- trigonal ordered Ga0.5Al0.5N (#156), neutral native Ga interstitial (Ga_i), pure-element reservoirs, 32-atom supercell: LDA (remark: doubtful: it includes the strain energy of another functional's geometry) formation energy E_f 8.98 eV
- In2AsSb (P3m1), neutral In-on-As antisite, 36-atom cell, from the pure elements: PBE formation energy E_f 1.64 eV
- CaCuF4 (I4/mcm), neutral Cu vacancy, 24-atom cell, from the pure elements: LDA (remark: doubtful: it includes the strain energy of another functional's geometry) formation energy E_f 4.00 eV
- orthorhombic intermetallic WPt2 (#71), neutral antisite Pt on the W sublattice (PtW), Pt-rich case, periodic cell with 27 atoms: r2SCAN formation energy E_f -0.07 eV